DFT results

According to harmonic transition-state theory on r2SCAN+rVV10//rev-vdW-DF2, the reaction MoCp2* + O* → Mo(cyclo[CCHCHCHCH])(Cp)* + OH* on Mo(321) (remark: the same calculation in rev-vdW-DF2 missed its lab check on barriers; the barrier may be far too high, as the path may not begin at the reactant's lowest pose) has a log10 of the forward rate constant in s⁻¹ (200 °C, per site at unit coverages) of -3.6, a log10 of the forward rate constant in s⁻¹ (300 °C, per site at unit coverages) of -0.8, a log10 of the forward rate constant in s⁻¹ (400 °C, per site at unit coverages) of 1.2 and a log10 of the backward rate constant in s⁻¹ (300 °C, per site at unit coverages) of 1.6.
At the harmonic transition-state theory on RPBE//rev-vdW-DF2 level, SiHOC(CF₃)(CHC(CF₃)(O))* → SiOC(CF₃)(CHC(CF₃)(O))* + H* on Rh(111) shows a log10 of the forward rate constant in s⁻¹ (200 °C) of 12.2, a log10 of the forward rate constant in s⁻¹ (300 °C) of 12.4, a log10 of the forward rate constant in s⁻¹ (400 °C) of 12.5 and a log10 of the backward rate constant in s⁻¹ (300 °C, per site at unit coverages) of 10.8.
According to harmonic transition-state theory on optB88-vdW//rev-vdW-DF2, Zn(C₂H₅)(a) + RuF₅(a) → Zn(C₂H₅)F(a) + RuF₄(a) on a Ru(0001) surface (remark: the same calculation in rev-vdW-DF2 missed its lab check on barriers; further bonds break past the saddle) has a log10 of the forward rate constant in s⁻¹ (200 °C, per site at unit coverages) of 12.4, a log10 of the forward rate constant in s⁻¹ (300 °C, per site at unit coverages) of 12.4, a log10 of the forward rate constant in s⁻¹ (400 °C, per site at unit coverages) of 12.4 and a log10 of the backward rate constant in s⁻¹ (300 °C, per site at unit coverages) of 8.4.
At the harmonic transition-state theory on RPBE//rev-vdW-DF2 level, the CH₂CCH₂ + O → CH₂CCH + OH reaction with all species adsorbed on Ir(211) shows a log10 of the forward rate constant in s⁻¹ (200 °C, per site at unit coverages) of -2.6, a log10 of the forward rate constant in s⁻¹ (300 °C, per site at unit coverages) of 0.3, a log10 of the forward rate constant in s⁻¹ (400 °C, per site at unit coverages) of 2.3 and a log10 of the backward rate constant in s⁻¹ (300 °C, per site at unit coverages) of 1.0.